First-principles data

Compound; Symmetry; Case; Method; Average distance from each atom to its closest neighbor [angstrom]; Slab thickness between the outermost nuclei [angstrom]; Shortest nearest-neighbor distance [angstrom]
Co2Pt3Rh (1 0 1); P4/mmm; 5.3 Å thick film; DFT (PBE); 2.481; 4.023; 2.245